Computed values

HSE06 gives Ca2ScTaO6 (space group P4/mmm) a volume of 12.8 Å³ per atom.